First-principles data

r²SCAN predicts that AlBSb2 (R3m) has a D(E) averaged from about 0.4 eV below to about 0.4 eV above E_F of 0.046 states/eV per atom.

DFT-LDA predicts that HfReSi (P-62m) has a D(E) averaged from about 0.4 eV below to about 0.4 eV above E_F of 0.301 states/eV per atom.

GGA-PBEsol gives FeRu (P4/mmm, #123) a D(E) averaged from about 0.4 eV below to about 0.4 eV above E_F of 1.374 states/eV per atom, a Hill-averaged shear modulus G_H of 183.8 GPa, a VRH Young's modulus of 464.5 GPa, a ν (Hill average) of 0.263, a polycrystalline longitudinal elastic wave velocity v_l of 7.171 km s⁻¹ and an aggregate shear-wave velocity V_S of 4.064 km s⁻¹.

r²SCAN gives a neutral La self-interstitial in LaB6 (Pm-3m, #221) (28 atoms/cell) a D(E) averaged from about 0.4 eV below to about 0.4 eV above E_F of 0.209 states/eV per atom.

r²SCAN+rVV10 predicts that N substituting for O in RuO2 (P4_2/mnm, #136) (substitution level 1/16) (remark: doubtful: the average over energy may be far from the value at the Fermi level itself, and can even change the other way) has a D(E) averaged from about 0.4 eV below to about 0.4 eV above E_F of 0.577 states/eV per atom.

GGA-PBE predicts that Li4BaNaSi2 (Pmm2, #25) (remark: doubtful) has a D(E) averaged from about 0.4 eV below to about 0.4 eV above E_F of 0.427 states/eV per atom.

GGA-PBE predicts that ZrTiLi2 (Imma) has a D(E) averaged from about 0.4 eV below to about 0.4 eV above E_F of 0.808 states/eV per atom.

GGA-PBEsol gives HfNb2 (P-3m1, #164) a D(E) averaged from about 0.4 eV below to about 0.4 eV above E_F of 1.452 states/eV per atom.

GGA-PBEsol gives In2GaSb3 (P3m1, #156) (remark: doubtful) a D(E) averaged from about 0.4 eV below to about 0.4 eV above E_F of 0.054 states/eV per atom.

PBE+D3(BJ) gives I substituting for Se (site 2 of 2) in W3VS4Se4 (P-6m2, #187) (x_I = 8.33%) a D(E) averaged from about 0.4 eV below to about 0.4 eV above E_F of 0.252 states/eV per atom, a spin polarisation in the vicinity of the Fermi level of -14.99 %, a net μ_spin per cell of 1.541 Bohr magnetons and a maximum spin magnetic moment on a single atom of 0.495 Bohr magnetons.

RPBE predicts that a neutral C interstitial defect in LiMnAs (P4/nmm, #129) (24 atoms/cell) has a D(E) averaged from about 0.4 eV below to about 0.4 eV above E_F of 0.269 states/eV per atom, a net μ_spin per cell of 0.001 Bohr magnetons and a maximum spin magnetic moment on a single atom of 3.504 Bohr magnetons.

GGA-PBEsol predicts that H substituting for O (site 1 of 5) in SnWO5 (Pmma, #51) (x_H = 5%) has a D(E) averaged from about 0.4 eV below to about 0.4 eV above E_F of 0.189 states/eV per atom.

r²SCAN+SOC predicts that LuOs3B2 (P6/mmm, #191) has a D(E) averaged from about 0.4 eV below to about 0.4 eV above E_F of 0.543 states/eV per atom.

GGA-PBE gives Ge (P6_3/mmc, #194) (remark: doubtful) a D(E) averaged from about 0.4 eV below to about 0.4 eV above E_F of 0.456 states/eV per atom.

DFT-LDA gives HfZr2TiSi8 (Cm, #8) a D(E) averaged from about 0.4 eV below to about 0.4 eV above E_F of 0.266 states/eV per atom.

r²SCAN predicts that RuPd2NiGe2 (P-4m2) has a D(E) averaged from about 0.4 eV below to about 0.4 eV above E_F of 0.673 states/eV per atom.

GGA-PBEsol predicts that MgY2Ge2 (P4/mbm, #127) has a D(E) averaged from about 0.4 eV below to about 0.4 eV above E_F of 0.323 states/eV per atom.

PBE+D3(BJ) gives Bi substituting for Nb in 1T-NbSe2 (P-3m1) (25% Bi) a D(E) averaged from about 0.4 eV below to about 0.4 eV above E_F of 0.406 states/eV per atom.

DFT-LDA gives FeCoPtNi (Pmmm, #47) a D(E) averaged from about 0.4 eV below to about 0.4 eV above E_F of 0.917 states/eV per atom, a spin polarisation in the vicinity of the Fermi level of -35.57 % and a maximum spin magnetic moment on a single atom of 2.854 Bohr magnetons.

rSCAN gives Cl substituting for S in Hf2SSe2Te (P3m1, #156) ((0001) biaxial strain ε_∥ = +1.2% (ordered-cell indexing), 1 of 4 sublattice sites) (remark: doubtful) a D(E) averaged from about 0.4 eV below to about 0.4 eV above E_F of 0.237 states/eV per atom.

GGA-PBEsol predicts that a neutral N interstitial defect in CoNi3Si8 (Cmmm, #65) (24 atoms/cell) has a D(E) averaged from about 0.4 eV below to about 0.4 eV above E_F of 0.197 states/eV per atom.

PBE+rVV10L gives Bi substituting for Sn in ordered Sn0.5Ge0.5Se2 (P-3m1, #164) (substitution level 1/4) a D(E) averaged from about 0.4 eV below to about 0.4 eV above E_F of 0.361 states/eV per atom.

GGA-PBE predicts that a neutral vacant Nb site in YNbSi4 (Amm2, #38) (30 atoms/cell) has a D(E) averaged from about 0.4 eV below to about 0.4 eV above E_F of 0.320 states/eV per atom.

GGA-PBEsol predicts that Ge substituting for Si (next to 4 Pd and 2 Pt) in PtPdSi2 (P4mm, #99) (substitution level 1/16) has a D(E) averaged from about 0.4 eV below to about 0.4 eV above E_F of 0.229 states/eV per atom.